DFT results

amorphous In-Ga-O with In:Ga = 1:1, O atom (bonded to 2 In and 2 Ga; 2.73 Å from the defect) at an O vacancy holding one H (charge -1; as H on metal; the missing O was bonded to 3 In and 1 Ga; nearest metals In at 2.0 Å, Ga at 2.1 Å, In at 2.2 Å, In at 2.4 Å and Ga at 3.2 Å) by HSE06 on r2SCAN geometries (remark: such values missed their lab check; a learned potential made the glass; it may ionize in a larger cell; metals trap two of the electrons, and in HSE06 such forms are almost never as stable as charge +1) => ¹⁷O C_Q -1.89 MHz
a-Ga$_{2}$O$_{3}$, O atom (bonded to 4 Ga; 3.06 Å from the defect) at an O vacancy (charge 0; the missing O was bonded to 3 Ga; nearest metals Ga at 1.3 Å, Ga at 1.8 Å, Ga at 1.9 Å, Ga at 3.2 Å and Ga at 3.4 Å) by DFT-r2SCAN (remark: such values missed their lab check; a learned potential made the glass; includes a lasting rearrangement of the glass) => ¹⁷O C_Q 3.25 MHz, EFG asymmetry parameter η 0.26
amorphous In-Zn oxide (In:Zn = 5:1), O atom (bonded to 4 In at 2.09 to 2.28 Å), defect-free, quenched sample 2 by DFT-r2SCAN (remark: such values missed their lab check; a learned potential made the glass; the sign means little, as η is near 1) => ¹⁷O C_Q -2.99 MHz, EFG asymmetry parameter η 0.94
a-InGaZnO$_{4}$ at a low density of 4.75 g/cm³, O atom (bonded to 1 Ga and 2 Zn; 2.88 Å from the defect) at an O vacancy holding two H (charge +2; as one H on metal and a hydroxyl; the missing O was bonded to 2 In and 1 Ga; nearest metals Ga at 1.7 Å, In at 2.0 Å, In at 2.4 Å, Ga at 3.3 Å and Zn at 3.8 Å) by LAK on r2SCAN geometries (remark: such values missed their lab check; a learned potential made the glass) => ¹⁷O C_Q 4.14 MHz
amorphous 5:1:3 indium-gallium-zinc oxide, O atom (bonded to 3 In and 1 Zn at 1.99 to 2.28 Å) (the higher in coupling of 2 such), defect-free, melt-quenched sample 3 by LAK on r2SCAN geometries (remark: such values missed their lab check; a learned potential made the glass) => ¹⁷O C_Q 2.29 MHz
amorphous 1:3:2 indium-gallium-zinc oxide, O atom (bonded to 1 In, 1 Ga and 1 Zn; 3.26 Å from the defect) at interstitial H (charge -1; as H on metal; nearest metals Zn at 1.7 Å, Zn at 2.1 Å, Ga at 2.5 Å, In at 3.2 Å and Zn at 3.4 Å) by DFT-r2SCAN (remark: such values missed their lab check; a learned potential made the glass; usually not the lowest form at this charge) => ¹⁷O C_Q 5.74 MHz, EFG asymmetry parameter η 0.16
amorphous In-Zn-O with In:Zn = 1:3, O atom (bonded to 2 In and 2 Zn at 1.94 to 2.18 Å), defect-free, melt-quenched sample 2 by HSE06 on r2SCAN geometries (remark: such values missed their lab check; a learned potential made the glass) => ¹⁷O C_Q 2.46 MHz
amorphous 2:1:3 indium-gallium-zinc oxide, O atom (bonded to 1 In and 3 Zn; 3.76 Å from the defect) at interstitial H (charge +1; as a hydroxyl; nearest metals Zn at 2.4 Å, Zn at 2.4 Å, In at 2.7 Å, In at 2.8 Å and In at 2.8 Å) by HSE06 on r2SCAN geometries (remark: such values missed their lab check; a learned potential made the glass) => ¹⁷O C_Q -2.15 MHz
amorphous In-Ga-O with In:Ga = 1:2, O atom (bonded to 1 In and 2 Ga; 3.69 Å from the defect) at an O vacancy holding one H (charge -1; as H on metal; the missing O was bonded to 2 In and 1 Ga; nearest metals Ga at 1.5 Å, In at 2.0 Å, In at 2.4 Å, Ga at 3.0 Å and Ga at 3.4 Å) by LAK on r2SCAN geometries (remark: such values missed their lab check; a learned potential made the glass; metals trap two of the electrons, and in HSE06 such forms are almost never as stable as charge +1) => ¹⁷O C_Q 4.41 MHz
amorphous In-Ga-O with In:Ga = 3:1, O atom (bonded to 2 In and 1 Ga at 1.83 to 2.09 Å), defect-free, melt-quenched sample 1 by LAK on r2SCAN geometries (remark: such values missed their lab check; a learned potential made the glass) => ¹⁷O C_Q 4.97 MHz
amorphous 1:3:6 indium-gallium-zinc oxide, O atom (bonded to 1 Ga and 3 Zn; 3.95 Å from the defect) at interstitial H (charge +1; as a hydroxyl; nearest metals Zn at 2.4 Å, Zn at 2.5 Å, Zn at 2.7 Å, Ga at 2.9 Å and In at 2.9 Å) by DFT-r2SCAN (remark: such values missed their lab check; a learned potential made the glass) => ¹⁷O C_Q 3.27 MHz, EFG asymmetry parameter η 0.47
a-In$_{2}$O$_{3}$, O atom (bonded to 4 In at 2.10 to 2.22 Å), defect-free, melt-quenched sample 2 by r2SCAN with semicore states (remark: such values missed their lab check; a learned potential made the glass) => ¹⁷O C_Q -0.89 MHz
amorphous 1:4:1 indium-gallium-zinc oxide, O atom (bonded to 1 In, 1 Ga and 1 Zn at 1.80 to 2.12 Å), defect-free, melt-quenched sample 1 by r2SCAN with semicore states (remark: such values missed their lab check; a learned potential made the glass) => ¹⁷O C_Q 4.00 MHz
amorphous 2:1:1 indium-gallium-zinc oxide, O atom (bonded to 2 In, 1 Ga and 1 Zn; 3.92 Å from the defect) at interstitial H (charge -1; as a hydroxyl; nearest metals Ga at 2.4 Å, Zn at 2.5 Å, In at 2.6 Å, Zn at 2.7 Å and Ga at 3.1 Å) by LAK on r2SCAN geometries (remark: such values missed their lab check; a learned potential made the glass; metals trap two of the electrons, and in HSE06 such forms are almost never as stable as charge +1; includes a lasting rearrangement of the glass) => ¹⁷O C_Q 3.44 MHz
amorphous 4:2:3 indium-gallium-zinc oxide, O atom (bonded to 3 In; 3.87 Å from the defect) at interstitial H (charge -1; as H on metal; nearest metals In at 1.7 Å, In at 2.4 Å, In at 3.1 Å, Zn at 3.3 Å and Zn at 3.6 Å) by HSE06 on r2SCAN geometries (remark: such values missed their lab check; a learned potential made the glass; usually not the lowest form at this charge) => ¹⁷O C_Q 4.66 MHz
amorphous In-Ga-Zn oxide (In:Ga:Zn = 3:1:2), O atom (bonded to 2 In and 1 Zn; to 3 In and 1 Zn without the defect; 1.79 Å from the defect) at an O vacancy (charge +2; the missing O was bonded to 3 In; nearest metals In at 2.1 Å, In at 2.2 Å, In at 2.6 Å, In at 2.7 Å and Zn at 3.6 Å) by LAK on r2SCAN geometries (remark: such values missed their lab check; a learned potential made the glass) => ¹⁷O C_Q 5.10 MHz
amorphous Ga-Zn-O with Ga:Zn = 1:1, O atom (bonded to 1 Ga and 3 Zn; 2.89 Å from the defect) at an O vacancy holding one H (charge +1; as H on metal; the missing O was bonded to 3 Ga; nearest metals Ga at 1.7 Å, Ga at 2.0 Å, Ga at 2.7 Å, Zn at 3.2 Å and Zn at 3.2 Å) by DFT-r2SCAN (remark: such values missed their lab check; a learned potential made the glass) => ¹⁷O C_Q 2.89 MHz, EFG asymmetry parameter η 0.64
amorphous 1:1:4 indium-gallium-zinc oxide, O atom (bonded to 1 In and 2 Ga; 2.99 Å from the defect) at interstitial H (charge -1; as a hydroxyl; nearest metals Ga at 2.5 Å, In at 2.5 Å, In at 2.6 Å, In at 2.7 Å and Zn at 2.8 Å) by HSE06 on r2SCAN geometries (remark: such values missed their lab check; a learned potential made the glass; it may ionize in a larger cell; metals trap two of the electrons, and in HSE06 such forms are almost never as stable as charge +1; includes a lasting rearrangement of the glass) => ¹⁷O C_Q 5.22 MHz
amorphous 5:1:6 indium-gallium-zinc oxide, O atom (bonded to 1 In and 2 Zn at 1.89 to 2.03 Å), defect-free, melt-quenched sample 4 by r2SCAN with semicore states (remark: such values missed their lab check; a learned potential made the glass) => ¹⁷O C_Q 4.52 MHz
amorphous In-Ga-Zn oxide (In:Ga:Zn = 1:2:1), O atom (bonded to 2 Ga and 1 Zn at 1.91 to 1.98 Å), defect-free, quenched sample 1 by DFT-r2SCAN (remark: such values missed their lab check; a learned potential made the glass) => ¹⁷O C_Q 3.50 MHz, EFG asymmetry parameter η 0.18
amorphous Ga-Zn-O with Ga:Zn = 1:2, O atom (bonded to 4 Zn at 1.94 to 2.00 Å) (the higher in coupling of 2 such), defect-free, melt-quenched sample 2 by DFT-r2SCAN (remark: such values missed their lab check; a learned potential made the glass) => ¹⁷O C_Q 1.88 MHz, EFG asymmetry parameter η 0.68
amorphous 10:1:1 indium-gallium-zinc oxide, O atom (bonded to 4 In; 3.34 Å from the defect) at an O vacancy holding two H (charge 0; as two H on metals; the missing O was bonded to 4 In; nearest metals In at 2.1 Å, In at 2.2 Å, In at 2.3 Å, In at 2.3 Å and In at 3.4 Å) by LAK on r2SCAN geometries (remark: such values missed their lab check; a learned potential made the glass) => ¹⁷O C_Q -2.26 MHz
amorphous Ga-Zn-O with Ga:Zn = 2:1, O atom (bonded to 2 Ga and 1 Zn; 3.70 Å from the defect) at interstitial H (charge +1; as a hydroxyl; nearest metals Zn at 2.3 Å, Ga at 2.4 Å, Zn at 2.6 Å, Zn at 2.8 Å and Ga at 3.1 Å) by HSE06 on r2SCAN geometries (remark: such values missed their lab check; a learned potential made the glass) => ¹⁷O C_Q 5.46 MHz